AgHgIS (P212121, #19) was studied in r2SCAN+rVV10, averaged at 300 K, where its average effective mass of holes equals 1.85 m_e. Br2La2Si (P21/m, #11) was studied in a learned potential, which relaxed it where DFT didn't, where its equilibrium volume predicted by a machine-learned interatomic potential equals 28.07 Å3/atom, its formation energy ΔE_f predicted by a machine-learned interatomic potential (MLIP) for its own relaxed structure equals -1.582 eV/atom and its energy above the hull after geometry optimization with a machine-learning force field alone equals 31 meV atom⁻¹.